When BiCs<sub>2</sub>LaSe<sub>4</sub> (P2/m, monoclinic) is calculated with DD-RSH-CAM, the computed VBM–CBM gap is 2.61 eV.